PBE run on trigonal ScNb (P3̄m1), superlattice period 2 + 2 finished: electronic DOS in a window of about ±0.4 eV centered on the Fermi energy = 1.333 states/eV per atom
r2SCAN+rVV10 run on monoclinic Zr₂CN (C2/m) finished: electronic DOS in a window of about ±0.4 eV centered on the Fermi energy = 0.242 states/eV per atom
PET-OMat-S (machine-learned potential) run on Hf3Zr3AlSn (R3), 1 + 1 superlattice finished: volume per atom = 21.5 Å^3/atom
LDA run on Sc₂SeTe₂, free-standing 2D crystal (remark: doubtful) finished: CBM depth below vacuum = 5.07 eV
LDA run on BaSrCuO2Br (R-3m), 2 + 2 superlattice finished: ΔHf = -2.30 eV per atom
PBEsol run on cubic V₆NiSi (Pm3̄), superlattice period 1 + 1 finished: largest atomic spin magnetic moment = 0.137 Bohr magnetons
PBE run on MoWN2 (P3m1), 2 + 2 superlattice finished: volume per atom = 10.2 Å^3/atom
PET-OMat-S (machine-learned potential) run on trigonal CoPtNi₂Cu₂ (P3m1), superlattice period 2 + 2 finished: ΔHf = 0.04 eV per atom
MACE-MPA-0 (machine-learned potential) run on PtNiGeSi (Pm) finished: volume per atom = 14.5 Å^3/atom
PBE run on h-ScN finished: electron effective mass m* = 0.35 m0
r2SCAN run on monoclinic FeRuCo₂Ni₂ (Pm), superlattice period 1 + 1 finished: electronic DOS in a window of about ±0.4 eV centered on the Fermi energy = 1.060 states/eV per atom, spin polarization ratio near the Fermi energy = -56.61 %, largest atomic spin magnetic moment = 2.866 Bohr magnetons
HSE06@PBE run on GaSe, free-standing 2D crystal, two monolayers stacked with a 180° twist, selenium above selenium finished: ionization potential (IP) = 6.05 eV